1. reaction Ir(EtCp)(chd)* → Ir(EtCp)* + chd* on Ir(211), chd: 1,3-cyclohexadiene: harmonic transition-state theory on rev-vdW-DF2 (remark: this method missed its lab check on barriers; no saddle was found on the path) log10 of the forward rate constant in s⁻¹ (200 °C) 6.0, log10 of the forward rate constant in s⁻¹ (300 °C) 7.5, log10 of the forward rate constant in s⁻¹ (400 °C) 8.5, log10 of the backward rate constant in s⁻¹ (300 °C, per site at unit coverages) -5.8, log10 of the reaction probability per collision from the gas (300 °C) 0.0
2. α-cristobalite SiO2(101) slab with single (Q3) silanols at a coverage of 4.9 nm⁻², C atom (in C2H6InO3; bonded to 3 H and In) of the adsorbed product of the step O-InMe2* + O3 → O-InMe(OOOMe)* (earlier: InMe3 binds at O-H and loses Me as CH4), θ = 0.61 nm⁻²: PBEsol ΔSCF on r2SCAN+rVV10 geometries (remark: not checked against measurements; the product may have lower forms) core-level C 1s binding-energy shift (relative to C bonded to 3 H and In in gaseous InMe3) 0.51 eV
3. a-InGaZnO4 at a low density of 5.24 g/cm³, O atom (bonded to 3 Ga; 3.93 Å from the defect) at interstitial H (charge -1; as H on metal; nearest metals Zn at 1.7 Å, Zn at 1.8 Å, Ga at 3.3 Å, In at 3.5 Å and In at 3.6 Å): LAK on r2SCAN geometries (remark: such values missed their lab check; a learned potential made the glass; usually not the lowest form at this charge; includes a lasting rearrangement of the glass) quadrupole coupling C_Q of ¹⁷O 4.77 MHz
4. SiF(OH)2⁻ + F dissociation channel of electron attachment to an isolated SiF2(OH)2 molecule: CCSD(T)//ωB97X-D3(BJ) (remark: not checked against measurements) thermochemical threshold energy at 0 K 5.45 eV
5. amorphous In-Ga-Zn-O (In:Ga:Zn = 10:1:1), In atom (bonded to 6 O at 2.06 to 2.29 Å), undefected host, quenched structure no. 3: r2SCAN (remark: such values missed their lab check, which had only other elements; a learned potential made the glass) quadrupole coupling C_Q of ¹¹⁵In 227 MHz, field-gradient asymmetry η 0.65
6. pair of neutral Mn and Re atoms in vacuum, energy: CM frame, scattering: classical, potential: repulsive part, state: lowest found: scalar-relativistic LDA (remark: not checked against measurements) momentum-transfer cross section (at 100 eV) 3.82 Å², momentum-transfer cross section (at 300 eV) 2.58 Å², momentum-transfer cross section (at 1000 eV) 1.53 Å², momentum-transfer cross section (at 3000 eV) 0.847 Å²
7. amorphous In-Ga-Zn-O (In:Ga:Zn = 3:2:1), H atom (neighbours Zn at 1.68 Å (which has 4 O); nearest O at 2.27 and 2.62 Å) at interstitial H (charge 0; as H on metal; nearest metals Zn at 1.7 Å, Ga at 2.5 Å, In at 2.8 Å, Ga at 2.9 Å and In at 2.9 Å): r2SCAN (remark: a learned potential made the glass; this form is never the stable one in HSE06) net s spin on the atom (in its PAW sphere) 0.214 electrons
8. CHCCHCC* dissociation to CCCHCC* + H* on the NiAl(110) surface exposing both Al and Ni: harmonic transition-state theory on r2SCAN+rVV10//rev-vdW-DF2 (remark: the same calculation in rev-vdW-DF2 missed its lab check on barriers) log10 of the forward rate constant in s⁻¹ (200 °C) 4.8, log10 of the forward rate constant in s⁻¹ (300 °C) 6.3, log10 of the forward rate constant in s⁻¹ (400 °C) 7.3, log10 of the backward rate constant in s⁻¹ (300 °C, per site at unit coverages) 5.7